Simulation summary

Q: What does r2SCAN+rVV10 give for one H2 molecule in CaMgSi2O6 glass (lowest-energy interstitial site of one cell, centre 2.6 Å from the nearest pristine host atom, shortest contact with the host H···O 2.42 Å, static configuration) (remark: a learned potential made the glass)?
A: The highest harmonic vibrational wavenumber of the guest in the rigid glass is 4240 cm⁻¹, the harmonic wavenumber ν̃ of the 2nd highest guest mode in a rigid glass matrix is 670 cm⁻¹, the 3rd highest harmonic normal-mode frequency of the gas species with the glass network fixed is 380 cm⁻¹, the 4th highest harmonic frequency of the guest (host atoms fixed) is 330 cm⁻¹, the 5th highest harmonic frequency of the guest (host atoms fixed) is 210 cm⁻¹ and the 6th highest harmonic frequency of the guest (host atoms fixed) is 150 cm⁻¹.

Q: What does r2SCAN+rVV10 give for one Ne atom in Ta2O5 glass (at one cell's bottleneck, in a ring of 5 Ta and 5 O atoms, centred 1.5 Å from the nearest atom of the undisturbed glass, closest contact Ne to O 2.29 Å, at the transition state) (remark: a learned potential made the glass; the top is approximate, as no saddle converged)?
A: The highest harmonic vibrational wavenumber of the guest in the rigid glass is 340 cm⁻¹ and the harmonic wavenumber ν̃ of the 2nd highest guest mode in a rigid glass matrix is 230 cm⁻¹.

Task: estimate the r2SCAN+rVV10 result for one He atom in amorphous TiSi2O6 (at one cell's lowest site, centred 2.87 Å from the nearest atom of the undisturbed glass, closest contact He to O 3.11 Å, at rest) (remark: a learned potential made the glass; bonds of the glass change; counted from a lower form of the glass).
Answer: highest harmonic vibrational wavenumber of the guest in the rigid glass 100 cm⁻¹, harmonic wavenumber ν̃ of the 2nd highest guest mode in a rigid glass matrix 70 cm⁻¹ and 3rd highest harmonic normal-mode frequency of the gas species with the glass network fixed 70 cm⁻¹

Q: What does r2SCAN+rVV10 give for one H2 molecule in amorphous La2Si2O7 (at one cell's bottleneck, in a ring of 3 La, 1 Si and 4 O atoms, centred 1.73 Å from the nearest atom of the undisturbed glass, closest contact H to O 1.99 Å, at the transition state) (remark: a learned potential made the glass; bonds of the glass change; a lower path may be missing)?
A: The highest harmonic vibrational wavenumber of the guest in the rigid glass is 4180 cm⁻¹, the harmonic wavenumber ν̃ of the 2nd highest guest mode in a rigid glass matrix is 880 cm⁻¹, the 3rd highest harmonic normal-mode frequency of the gas species with the glass network fixed is 750 cm⁻¹, the 4th highest harmonic frequency of the guest (host atoms fixed) is 660 cm⁻¹ and the 5th highest harmonic frequency of the guest (host atoms fixed) is 540 cm⁻¹.

Task: estimate the r2SCAN+rVV10 result for one triplet O2 molecule in amorphous Nb2O5 (at one cell's lowest site, centred 2.87 Å from the nearest atom of the undisturbed glass, closest contact O to O 2.92 Å, at rest) (remark: a learned potential made the glass; the search can miss sites where the gas takes an electron or reacts).
Answer: highest harmonic vibrational wavenumber of the guest in the rigid glass 1630 cm⁻¹, harmonic wavenumber ν̃ of the 2nd highest guest mode in a rigid glass matrix 140 cm⁻¹, 3rd highest harmonic normal-mode frequency of the gas species with the glass network fixed 110 cm⁻¹, 4th highest harmonic frequency of the guest (host atoms fixed) 100 cm⁻¹, 5th highest harmonic frequency of the guest (host atoms fixed) 80 cm⁻¹ and 6th highest harmonic frequency of the guest (host atoms fixed) 60 cm⁻¹

Task: estimate the r2SCAN+rVV10 result for one CH4 molecule in amorphous H12Si108 (a-Si:H, 10 at.% H) (at one cell's bottleneck, in a ring of 10 Si atoms, centred 2.05 Å from the nearest atom of the undisturbed glass, closest contact H to Si 1.78 Å, at the transition state) (remark: a learned potential made the glass; bonds of the glass change; a lower path may be missing).
Answer: 13th highest harmonic frequency of the guest (host atoms fixed) 380 cm⁻¹ and 14th highest harmonic frequency of the guest (host atoms fixed) 320 cm⁻¹

Task: estimate the r2SCAN+rVV10 result for one NO molecule in amorphous SiO2 with one OH group per six Si atoms (Si36O75H6 model) (at one cell's bottleneck, in a ring of 6 Si and 6 O atoms, centred 1.96 Å from the nearest atom of the undisturbed glass, closest contact N to O 2.40 Å, at the transition state) (remark: the glass is a bond-switching model; the search can miss sites where the gas takes an electron or reacts).
Answer: highest harmonic vibrational wavenumber of the guest in the rigid glass 1940 cm⁻¹, harmonic wavenumber ν̃ of the 2nd highest guest mode in a rigid glass matrix 310 cm⁻¹, 3rd highest harmonic normal-mode frequency of the gas species with the glass network fixed 300 cm⁻¹, 4th highest harmonic frequency of the guest (host atoms fixed) 250 cm⁻¹ and 5th highest harmonic frequency of the guest (host atoms fixed) 210 cm⁻¹

Q: What does r2SCAN+rVV10 give for one HF molecule in borosilicate glass (Si30B8O72 model, Si:B = 15:4) (at one cell's bottleneck, in a ring of 8 Si, 2 B and 10 O atoms, centred 2.1 Å from the nearest atom of the undisturbed glass, closest contact H to O 1.46 Å, at the transition state) (remark: the glass is a bond-switching model)?
A: The highest harmonic vibrational wavenumber of the guest in the rigid glass is 3400 cm⁻¹, the harmonic wavenumber ν̃ of the 2nd highest guest mode in a rigid glass matrix is 850 cm⁻¹, the 3rd highest harmonic normal-mode frequency of the gas species with the glass network fixed is 670 cm⁻¹, the 4th highest harmonic frequency of the guest (host atoms fixed) is 360 cm⁻¹ and the 5th highest harmonic frequency of the guest (host atoms fixed) is 160 cm⁻¹.